Computed values

Task: estimate the RPBE//rev-vdW-DF2 result for the elementary step *EtCp → *cyclo[C(CHCH₃)CHCHCHCH] + *H over Ru(0001).
Answer: activation barrier from the adsorbed reactant 0.24 eV